We ran TASK on H_i near the interface of In0.5Ga0.5As grown pseudomorphically on InP(001) (1.1 Å from interface 1 on the InP side, binds 1 P when charged +1 and 2 In when charged -1) (remark: one site in one model; its depth differs with its charge; the same calculation in HSE06 missed its lab check) and found that its effective electron correlation energy, U_eff, of the defect in charge state 0 is -0.68 eV.
When P bound to the N vacancy in tetragonal Ti2N (dititanium nitride) in P42/mnm (phosphorus absorbed from gaseous P2 at a site bordered by 6 Ti, counting the cost of creating the vacancy by moving one N to its elemental phase) is calculated with r2SCAN+rVV10 on rescaled r2SCAN geometries (remark: not checked against measurements), the solution energy without ZPE correction is 2.22 eV and the dissolution energy with r2SCAN zero-point correction is 2.28 eV.